PbCuPt2O6 (Cmmm) (on the lattice of PbPdPt2O6) was studied in PBEsol+SOC, where its net magnetization equals 0.1 μ_B/atom.
TiRhPtCu (Pmmm) (at 6 GPa) was studied in MACE-MPA-0 (machine-learned potential), where its average volume per atom equals 14 A^3/atom.
Within LDA (VWN), antiperovskite FeCo3N (+2.4% uniaxial strain along [110]) is found to have a DOS within ~0.2 eV of E_F of 0.865 states/eV per atom, a spin polarization around the Fermi energy of -65.95 % and a max. atomic spin moment m_s of 3.019 Bohr magnetons.
Within HSE06 hybrid DFT, UCo4Sn (F-43m) (+0.5% uniaxial strain along [111]) is found to have a theoretical band-gap energy of 0.0 eV.